Calculated properties

Crystal & Case & Theory & Remark & ΔE_rxn (electronic) [eV] & Thermodynamic driving force as ΔG of reaction at 200 °C, each gas at 1 bar [eV] & Thermodynamic driving force as ΔG of reaction at 300 °C, each gas at 1 bar [eV] & Thermodynamic driving force as ΔG of reaction at 400 °C, each gas at 1 bar [eV] \\
\hline
reaction MoBr4(g) + Si3H8(g) → MoSi2(s) + SiBr4(g) + 4 H2(g) & - & RPBE//rev-vdW-DF2 & this method missed its lab check, putting depositions too far uphill & -3.19 & -4.41 & -4.62 & -4.85 \\
reaction Ru(CH2CHCHCH2)(PhEt)(g) + 2 CH3OH(g) → Ru(s) + 6 C2H4(g) + 2 CO(g) & PhEt: ethylbenzene & RPBE//rev-vdW-DF2 & this method missed its lab check, putting depositions too far uphill & 2.79 & -1.63 & -2.45 & -3.26 \\
reaction Ir(CH2CHCH2)(CO)3(g) → Ir(s) + 3/2 C2H2(g) + 3 CO(g) + H2(g) & - & rev-vdW-DF2 & this method missed its lab check, putting depositions too far uphill & 5.31 & 1.82 & 1.19 & 0.56 \\
reaction RuH2(PF3)4(g) + AlH(CH3)2(g) → RuAl(s) + 4 PF3(g) + 1/2 H2(g) + 2 CH4(g) & - & optB88-vdW//rev-vdW-DF2 & this method missed its lab check, putting depositions too far uphill & -0.81 & -3.79 & -4.39 & -4.97 \\
the reaction Ni(CH2CHCH2)2(g) + 2 SiH2I2(g) → NiSi(s) + SiI4(g) + 2 C2H4(g) + C2H2(g) + 2 H2(g) & - & rev-vdW-DF2 & this method missed its lab check, putting depositions too far uphill & 0.70 & -1.30 & -1.68 & -2.05 \\
reaction Ni(iPr-dad)2(g) + 1/2 CH3OH(g) + 12 O2(g) → Ni(s) + 12 CO2(g) + 4 HCN(g) + 1/2 CO(g) + 15 H2(g) & iPr-dad: 1,4-diisopropyl-1,4-diazabutadiene & optB88-vdW//rev-vdW-DF2 & this method missed its lab check, putting depositions too far uphill & -37.06 & -51.24 & -53.58 & -55.95 \\
reaction 2 Ni(PF3)4(g) + 27 [Al(CH3)2Cl]2(g) + 57/2 H2(g) → Ni2Al3(s) + 24 Al(CH3)2F(g) + 27 Al(CH3)Cl2(g) + 33 CH4(g) + 8 PH3(g) & - & optB88-vdW//rev-vdW-DF2 & this method missed its lab check, putting depositions too far uphill & -3.47 & -31.26 & -37.16 & -42.87 \\
the reaction 11/8 Mo5Si3(s) + MoO2Br2(g) → 21/8 Mo3Si(s) + SiO2(s) + 1/2 SiBr4(g) & - & optB88-vdW//rev-vdW-DF2 & this method missed its lab check, putting depositions too far uphill & -3.89 & -3.13 & -2.99 & -2.85 \\
ZrBr4(g) + 4/3 Si3H8(g) → ZrSi2(s) + 2 SiBr2(g) + 16/3 H2(g) & - & RPBE//rev-vdW-DF2 & this method missed its lab check, putting depositions too far uphill & 3.10 & 0.20 & -0.34 & -0.88 \\
the reaction Cu(hfac)2(g) + 2 Al(CH3)3(g) → Cu(s) + 2 Al(hfac)(CH3)2(g) + 2 CH3(g) & hfac: hexafluoroacetylacetonate & rev-vdW-DF2 & this method missed its lab check, putting depositions too far uphill & -1.33 & -2.01 & -2.12 & -2.24 \\
reaction Rh(hfac)(CO)2(g) + 5/4 HCHO(g) → Rh(s) + 2 CF3CHO(g) + 1/2 C2H2(g) + 13/4 CO(g) + 1/4 H2(g) & hfac: hexafluoroacetylacetonate & r2SCAN+rVV10//rev-vdW-DF2 & this method missed its lab check, putting depositions too far uphill & 4.10 & 0.86 & 0.25 & -0.35 \\
reaction Ti(C6H6)2(g) + 4 SiH3Cl(g) → TiSi2(s) + C6H6(g) + 2 SiCl2(g) + 3 C2H2(g) + 6 H2(g) & - & r2SCAN+rVV10//rev-vdW-DF2 & this method missed its lab check, putting depositions too far uphill & 8.98 & 3.89 & 2.94 & 1.98 \\
the reaction WF6(g) + 2 (CH3)2NNH2(g) → W(s) + 2 CH3NCH2(g) + N2(g) + 6 HF(g) & - & RPBE//rev-vdW-DF2 & this method missed its lab check, putting depositions too far uphill & 2.90 & -1.77 & -2.65 & -3.54 \\
reaction 3 HfF4(g) + 4 NH3(g) → Hf3N4(s) + 12 HF(g) & - & rev-vdW-DF2 & this method missed its lab check, putting depositions too far uphill & 10.54 & 7.65 & 7.13 & 6.59 \\
reaction CoCp(CO)2(g) + 4 SiH3Cl(g) → CoSi2(s) + CpH(g) + 2 SiCl2(g) + 2 CO(g) + 11/2 H2(g) & - & optB88-vdW//rev-vdW-DF2 & this method missed its lab check, putting depositions too far uphill & 2.85 & -0.72 & -1.40 & -2.07 \\